DFT results

Formula, Symmetry, Case, Theory, Remark, Result, measured
GaIn3Se3S, "R3m, rhombohedral", shear strain of +1.5% between the [1-100] and [0001] directions, HSE06+D3(BJ), without LO-TO splitting, highest zone-center phonon 287 cm⁻¹, -
AlTa3C, "Cmcm, orthorhombic", -, PBEsol, -, elastic Debye temperature 379.8 K, -
ZnRu2Y3, "P4/mmm, tetragonal", -, PBEsol, -, "elastic constant C33 130.6 GPa; elastic constant C44 38.80 GPa; Drude plasma energy (mean over directions) 4.978 eV; Drude plasma energy (in the basal plane) 5.261 eV; Drude plasma energy (along c) 4.357 eV; resistivity times mean free path, ρλ (mean over directions) 11.30 10⁻¹⁶ Ω m²", -
Sr5MgO6, C2/m, +1% biaxial strain in the (100) plane, HSE06+BSE, -, refractive index at 589 nm with excitons 2.016, -
lutetium oxide (Lu2O3), "Pbcn, orthorhombic", -, HSE06, -, calculated band gap 5.85 eV, Lu2O3 (Ia-3): band gap 5.5 eV
BiSnCu, "F-43m, cubic", at p = 4.5 GPa, r²SCAN, -, lowest optical phonon at the zone centre (negative if imaginary) 91.08 cm⁻¹, -
Hf3S4Te2, "P3m1, trigonal", -, r2SCAN+D3(BJ), -, volume 25.0 Å³ per atom, -
Fe8Al, I4/mmm, -, PET-OMat-S (machine-learned potential), -, elastic constant C44 108.1 GPa; Poisson's ratio (Hill average) 0.259; longitudinal speed of sound in a polycrystal 5.645 km/s; transverse speed of sound in a polycrystal 3.218 km/s; elastic Debye temperature 470.6 K, -
LuAl3O6, R3, -, MACE-MPA-0 (machine-learned potential), -, volume 9.8 Å³ per atom, -
InAsO4, I41/a, -, mBJ, doubtful, hole mass (harmonic mean over directions) 3.474 m_e, -
Mg2CaS3, "Immm, orthorhombic", -, vdW-DF, -, hole mass (harmonic mean over directions) 0.583 m_e, -
Co5Rh4Ru, "P4/mmm, tetragonal", -, r²SCAN, -, formation energy 0.01 eV per atom, -
VSeCl, "P2_1/m, monoclinic", -, PBEsol+DMFT, doubtful: the result may owe much to the strain of another method's geometry, largest lasting moment of a d shell in the paramagnet 1.063 μB; largest instantaneous moment of a d shell 2.064 μB; mass enhancement of the quasiparticles 2.463, -
Pb3HgTe4, C2/m, -, GFN1-xTB (tight binding), -, shear modulus (Hill average) 40.76 GPa; Young's modulus (Hill average) 105.6 GPa; Poisson's ratio (Hill average) 0.295; longitudinal speed of sound in a polycrystal 3.867 km/s; transverse speed of sound in a polycrystal 2.084 km/s; elastic Debye temperature 224.2 K, -
Au3Pt2, "R-3m, rhombohedral", "+2% biaxial strain in (0001), no Poisson relaxation", OFR2, -, "density of states within about 0.2 eV of the Fermi level 0.481 states/eV per atom; energy relative to the unstrained cell 17.64 meV/atom; mean in-plane stress, positive in tension 8.093 GPa", -
GaMg3La4, "R-3m, rhombohedral", at p = 1 GPa, HSE06, without LO-TO splitting, highest zone-center phonon 211 cm⁻¹, -